DFT results

According to r²SCAN-D4//ωB97X-D3(BJ), the RuH(CO) + H⁻ channel of DEA to gaseous RuH2(CO) (remark: not checked against measurements) has a thermodynamic energy threshold E_thr at 0 K of 2.25 eV. At the B2GP-PLYP-D3(BJ)//ωB97X-D3(BJ) level, the gas-phase dissociative ionization e⁻ + ZnHPh → ZnH⁺ + Ph + 2 e⁻ (remark: not checked against measurements) shows a thermodynamic energy threshold E_thr at 0 K of 11.45 eV. At the ωB97M-V//ωB97X-D3(BJ) level, the gas-phase electron-impact dissociative ionization SeCl + e⁻ → Cl⁺ + Se + 2e⁻ (remark: not checked against measurements) shows a thermodynamic energy threshold E_thr at 0 K of 15.71 eV. At the r²SCAN-D4//ωB97X-D3(BJ) level, the gas-phase ion-pair process e⁻ + Ge(OH)3 → Ge(OH)2⁺ + OH⁻ + e⁻ (remark: not checked against measurements) shows a thermodynamic energy threshold E_thr at 0 K of 10.07 eV. According to r²SCAN-D4//ωB97X-D3(BJ), the gas-phase dissociative electron attachment e⁻ + Ti(OMe)3 → Ti(OMe)2⁻ + OCH3 (remark: not checked against measurements) has a thermodynamic energy threshold E_thr at 0 K of 4.21 eV. According to CCSD(T)//ωB97X-D3(BJ), the negative-ion formation pathway Si(SiH3) + e⁻ → SiH3⁻ + Si in the gas phase (remark: not checked against measurements) has a thermodynamic energy threshold E_thr at 0 K of 1.10 eV. According to ωB97M-V//ωB97X-D3(BJ), the gas-phase dipolar dissociation e⁻ + CH2FCF3 → CF3⁻ + CH2F⁺ + e⁻ (parent molecule: 1,1,1,2-tetrafluoroethane) (remark: not checked against measurements) has a thermodynamic energy threshold E_thr at 0 K of 11.31 eV. According to ωB97M-V//ωB97X-D3(BJ), the gas-phase electron-impact dissociative ionization e + HfF2 → HfF⁺ + F + 2e (remark: not checked against measurements; the spin-orbit correction may lower a closed shell slightly too much; spin-contaminated) has a thermodynamic energy threshold E_thr at 0 K of 13.86 eV.